Formula & System & Functional & Distance of the struck atom from its site (at 863.25 fs) [Å] \\
\hline
diantimony tritelluride (Sb$_2$Te$_3$) & Sb knock-on, tetradymite, 6 Te neighbours, 140 atoms, 0 K, r2SCAN+rVV10 lattice, kick direction [-0.84 1 -0.16 -0.28], 14° off the nearest bond, impact parameter 0.8 Å at the Te atom 3.1 Å downstream, one simulation after a 10.9 eV kick & r²SCAN molecular dynamics & 0.39 \\